First-principles data

## stishovite (SiO2) (P42/mnm), (001) surface, 6.7 Å film
RPBE results
valence band maximum below the vacuum level: 6.68 eV
experimental value: SiO2 (amorphous): ionisation energy 9.4 eV